{"compound": "rocksalt lanthanum nitride", "space_group": "Fm-3m, No. 225", "method": "HSE06", "remark": "doubtful: it includes the strain energy of another functional's geometry", "ΔE_f [eV atom⁻¹]": -1.43, "experiment": "formation enthalpy = -299.4 kJ/mol (298 K)"}
{"compound": "AlZr6Sn", "space_group": "P-6m2", "method": "PET-OMAD-S (machine-learned potential)", "wavenumber of the lowest-lying optical phonon at the Brillouin zone centre (negative if imaginary) [1/cm]": 85.64}
{"compound": "Ga5NAs4", "space_group": "R3m, No. 160", "method": "r2SCAN", "N(E) within ~0.2 eV of E_F [states/eV per atom]": 0.056}
{"compound": "NaSnCl3 (sodium tin trichloride)", "space_group": "R3c, No. 161", "method": "PET-MAD-S 1.6 (machine-learned potential)", "Voigt–Reuss–Hill shear modulus [GPa]": 4.99, "VRH-averaged elastic modulus E [GPa]": 12.49, "elastic stiffness constant C11 [GPa]": 16.97, "elastic stiffness constant C12 [GPa]": 8.98, "elastic stiffness constant C13 [GPa]": 3.54, "elastic stiffness constant C33 [GPa]": 12.52}
{"compound": "CdB", "space_group": "R-3m, No. 166", "method": "PBEsol", "bulk elastic modulus [GPa]": 116}
{"compound": "TiVMoCo", "space_group": "F-43m, No. 216", "method": "PBEsol", "cell volume per atom [Å³/atom]": 13.2}
{"compound": "RhPt3", "space_group": "Pmmm, No. 47", "method": "r2SCAN-L", "cell volume per atom [Å³/atom]": 15.3}
{"compound": "Sc2Ag3", "space_group": "I4/mmm", "system": "at 7.5 GPa", "method": "PBEsol", "remark": "without LO-TO splitting", "highest phonon wavenumber at q = 0 (without LO–TO splitting) [1/cm]": 258}
{"compound": "chalcopyrite magnesium silicon arsenide", "system": "biaxial ε_∥ = -1.5%, (001) plane", "method": "PBEsol", "energy relative to the unstrained structure [meV per atom]": 2.131, "avg. in-plane stress (+ = tension) [GPa]": -0.997}
{"compound": "RuRh2Al3", "space_group": "P4/mmm, No. 123", "method": "r2SCAN", "cell volume per atom [Å³/atom]": 13.2}
{"compound": "Si3GeTe4I4", "space_group": "P1", "system": "-2.25% biaxial strain in the (010) plane", "method": "r2SCAN+D3(BJ)", "calculated bandgap [eV]": 0.93}
{"compound": "CdCo3O4", "space_group": "P-4m2, No. 115", "method": "r2SCAN", "remark": "not the ground state", "wavenumber of the lowest-lying optical phonon at the Brillouin zone centre (negative if imaginary) [1/cm]": 64.26}